Simulation summary

Compound & Symmetry & System & Functional & Ionisation energy [eV] \\
\hline
Cs2Pb2STe2 & C2/m & (010) surface, 7.9 Å film & DFT-r2SCAN & 4.17 \\